formula; space group; system; functional; remark; result
monolayer PbSnSSe adopting the SnS structure, with Sn and Se located above Pb and S; -; high-symmetry nonpolar form, at the FE lattice parameters; r2SCAN+rVV10; not checked against measurements; energy relative to the polar form 5.52 meV per 4-atom cell
a 6-atom Mn cluster on bare β-Si3N4(0001); -; lowest form found, unreacted with the surface; HSE06+D3(BJ)//r2SCAN+rVV10; "the same calculation in r2SCAN+rVV10 missed its lab check; the program warned about an electronic state; the surface is metastable, as it has a lower form; the flat form isn't level"; "binding energy per atom against isolated adatoms (positive if bound) -0.73 eV; binding energy per atom against free atoms (positive if bound) 3.42 eV; energy to split into adsorbed clusters of 4 and 2 atoms -1.09 eV"
ferroelectric orthorhombic HfO2; -; carbon-carbon pair (CO–CO), defect charge -2, O_3c and O_4c sites, C1 point symmetry; r2SCAN meta-GGA; -; "bond length C-C (at the defect) 1.533 Å; net spin moment 0 μB"
wurtzite GaN; P63mc, #186; fluorine-manganese pair (FN–MnGa), N↑ − N↓ equivalent to 4 μB at q = 0 and 5 μB at q = -1; DD-r2SCAN; "one charge is never the lowest (negative U); may be a broken-symmetry spin state; it has rearranged away from the named sites; such values missed their lab check"; "vertical photoionization energy (electron release from charge -1) 1.82 eV; vertical emission energy if radiative (hole capture at charge -1) 1.87 eV"